DFT results

Within PET-MAD, by classical dynamics, Be3Ti5Ta2N9 [R3m] (element: N, temperature: 1200, vacancies: 2) (remark: an upper limit) is found to have a log₁₀ of the nitrogen self-diffusion coefficient (or its upper limit) from molecular dynamics with a universal machine-learning potential at 1200 K with 2% of N sites vacant of -8.17 cm²/s.